Si2Cl6 adsorbed on a full inhibitor layer of (dimethylamino)trimethylsilane (bound by SiMe3(NMe2) + H* → SiC3H9* + C2H7N; 0.7 per nm²) on methylated amorphous SiO2 with 2.8 Si-CH3/nm² and 1.4 OH/nm² (model of SiOCH) (A = 1.45 nm², P = 10 Pa) was studied in transition-state theory on rev-vdW-DF2//r2SCAN+rVV10 (remark: not checked against measurements; one patch of a glass that a learned potential made; the slab may have a lower form; with estimated vibrations), where its log10 of the equilibrium fractional coverage by the intact molecule at 400 °C, ignoring reactions equals -10.4.
Tricarbonyl(trimethylenemethane)ruthenium adsorbed on a full inhibitor layer of butanal (bound by butanal → C4H7O* + ½ H2; 3.8 per nm²), less one molecule per cell, on bare Ru(0001) (1.57 nm² cell, gas at 10 Pa) was studied in transition-state theory on r2SCAN+rVV10 (remark: not checked against measurements; with estimated vibrations), where its log10 of the equilibrium fractional coverage by the intact molecule at 250 °C, ignoring reactions equals -8.3.